First-principles data

r2SCAN on r2SCAN+rVV10 geometries run on substrate-free ultrathin HfO2 film (polar orthorhombic Pmn21 parent phase, (010) orientation, 6 cation layers), indexing cell 3.4 Å × 5.1 Å × 3.8 Å, H2O uptake of 2 per 26 Å² per side (remark: not checked against measurements) finished: energy measured from the monoclinic (P21/c) bulk and a reservoir of free H2O at 0 K = 128.7 meV per cation, bulk energy difference ΔE, parent phase minus monoclinic (P21/c) phase = 125.0 meV per cation